{"formula": "A15 AuTa3", "case": "W substituting for Ta, 1 in 24", "xc": "DFT-r2SCAN", "ΔE_sub [eV]": 0.53}
{"formula": "orthorhombic Co5Ge2NiSi4", "sg": "Pmm2", "case": "Au substituting for Ni, 1 in 4", "xc": "BEEF-vdW", "density of states within about 0.4 eV of the Fermi energy [states/eV per atom]": 0.573, "electron spin polarization in an energy window around EF [%]": -12.48, "net spin magnetization integrated over the cell [μB]": 7.443, "maximum spin magnetic moment on a single atom [μB]": 0.524}
{"formula": "Pt2S3Se", "case": "2D sheet", "xc": "DFT-r2SCAN", "E_vac − E_VBM [eV]": 6.38}
{"formula": "cubic KTaO3 (potassium tantalum oxide)", "sg": "Pm-3m", "case": "neutral O interstitial, 40-atom cell", "xc": "r2SCANh+SOC", "calculated maximum gap around the Fermi energy [eV]": 2.971, "calculated HOMO-LUMO energy gap ΔEHL [eV]": 2.971, "observed": "KTaO3 (Pm-3m): band gap 3.5 eV (n-type)"}
{"formula": "orthorhombic AlCu2GaO4", "sg": "Imm2", "case": "Pb substituting for Cu (site 2 of 3), 1 in 8", "xc": "r2SCAN+rVV10", "ΔE_sub [eV]": 1.36}
{"formula": "cubic AuCu7", "sg": "Fm-3m", "xc": "r2SCAN+SOC", "density of states within about 0.4 eV of the Fermi energy [states/eV per atom]": 0.304}
{"formula": "monoclinic BaGaS4Sb", "sg": "P2_1/m", "case": "Cd substituting for Ga, 1 in 4", "xc": "DFT-r2SCAN", "remark": "doubtful: it includes the strain energy of another functional's geometry", "ΔE_sub [eV]": 2.23}
{"formula": "famatinite (Cu3S4Sb)", "case": "Si substituting for S, 1 in 16", "xc": "DFT-r2SCAN", "ΔE_sub [eV]": 1.92}
{"formula": "Zr3C", "sg": "R-3m", "case": "(11-20) surface, 4.9 Å film", "xc": "DFT-PBEsol", "surface energy σ [J/m2]": 2.20}
{"formula": "monoclinic Cs2H5N(010) slab", "sg": "Cm", "case": "10.9 Å film", "xc": "DFT (LDA)", "E_vac − E_CBM [eV]": 0.92}
{"formula": "KHBr2", "sg": "I4/mcm", "xc": "TASK", "calculated direct gap Eg,dir [eV]": 7.319}
{"formula": "hexagonal Cu2Nb(11-20) slab", "sg": "P6/mmm", "case": "6.4 Å film", "xc": "DFT-r2SCAN", "average nearest-neighbor distance [Å]": 2.509, "film thickness (nucleus to nucleus) [Å]": 4.336, "closest atom–atom distance [Å]": 2.473}